First-principles data

(101)-oriented alpha-cristobalite SiO₂ with 4.9 Q3 Si-OH surface sites per nm², band of the Si-O stretch of OH bonded to Si (mixed with the motion of the slab's own bonds; the higher in wavenumber of 2 such; one mode per cell) at the reacting site after the step O-HfCl3* + iPrOH → O-HfCl2(OiPr)* + HCl (earlier: HfCl4 binds at O-H and loses Cl as HCl), computational cell 1.6 nm² in area
functional: rev-vdW-DF2
remark: not checked against measurements; the product may have lower forms
integrated IR absorption intensity per cell, polarised along the surface normal: 1.4 km/mol

otherwise H-covered Si(110), band of the bend of SiH bonded to Ge and two Si (2 modes per cell) beside the reacting site before the step BH3(g) → BH2* + H* (at two bonded surface atoms (bare Ge and bare Ge)), 1.3 nm² cell
functional: GGA-PBEsol
remark: not checked against measurements
integrated IR absorption intensity per cell, polarised along the surface normal: 0.9 km/mol

β-Si3N4(0001) with 6.0 OH and 6.0 NH per nm², band of the Si-O stretch of OH bonded to Si (2 modes per cell) at the reacting site before the step O-H* + SiMe3(NMe2) → O-SiMe3* + HNMe2, 1.5 nm² cell
functional: rev-vdW-DF2
remark: not checked against measurements
integrated IR absorption intensity per cell, polarised along the surface normal: 80 km/mol